DFT results

[r2SCAN ΔSCF on r2SCAN+rVV10 geometries] bare TiN(100), C atom (in C3H9Si; bonded to 3 H and Si; one of 3 alike) of the adsorbed product of the step SiMe3(NHSiMe3) → SiMe3* + NHSiMe3*, coverage 0.86 per nm² (remark: not checked against measurements; the program warned about the relaxation's electronic state; the product may have lower forms): initial-state part of the C 1s shift (relative to C bonded to 3 H and Si in gaseous SiMe3(NHSiMe3), after adding the adsorbate-free surface's work function) = 0.50 eV